Calculated properties

Compound  Case  Theory  Remark  log10 of an upper bound on the high-pressure rate constant in s⁻¹ at 200 °C  log10 of an upper bound on the high-pressure rate constant in s⁻¹ at 300 °C  log10 of an upper bound on the high-pressure rate constant in s⁻¹ at 400 °C
gas-phase reaction Pd(acnac)2 → Pd(acnac) + acnac  acnac: 4-methylamino-3-penten-2-onato  a collision-limit estimate on ωB97M-V//PBE0-D3(BJ)  not checked against measurements; unsure, as CCSD(T) disagrees  -15.9  -9.3  -4.6